First-principles data

The (1 0 -2) facet of GaPd2Si (space group P21, No. 4) (slab: large) was studied in RPBE, where its RPBE adsorption energy of H equals 0.07 eV, its *CO adsorption energy ΔE from RPBE equals -0.62 eV and its RPBE adsorption energy difference ΔE_H − ΔE_CO equals 0.69 eV.
The (0 0 1) facet of AgPd14CsBS2 (space group P1, No. 1) was studied in RPBE, where its RPBE adsorption energy of H equals -0.01 eV.
The (1 0 -1) facet of Cr4Rb2O7 (space group P21/m, No. 11) was studied in RPBE, where its RPBE adsorption energy of H equals 0.01 eV.
Within RPBE, the (1 3 1) facet of TaSr2Na3O6 (space group C2/m, No. 12) is found to have a RPBE adsorption energy of H of 0.27 eV.
Within RPBE, the (0 0 1) facet of PbCuPd5Mn3 (space group C2/m, No. 12) (slab: large) is found to have a RPBE adsorption energy of H of -0.05 eV, a RPBE adsorption energy of S of -0.47 eV and a RPBE adsorption energy difference E_ads(H) − E_ads(S) of 0.42 eV.
The (10-11) facet of SnIr4Sb3 (space group R3, No. 146) was studied in RPBE, where its RPBE adsorption energy of H equals -0.51 eV, its RPBE adsorption energy of S equals -0.41 eV and its RPBE adsorption energy difference E_ads(H) − E_ads(S) equals -0.10 eV.
HfTi4N5 (space group I4/mmm) (slab: large) was studied in RPBE, where its RPBE adsorption energy of H equals -0.11 eV.
The (0001) surface of Mg2Ti3Pt21Cu2 (space group R-3m) (slab: large) was studied in RPBE, where its RPBE adsorption energy of H equals -0.37 eV, its *OH adsorption energy ΔE from RPBE equals 0.81 eV and its RPBE adsorption energy difference ΔE_H − ΔE_OH equals -1.18 eV.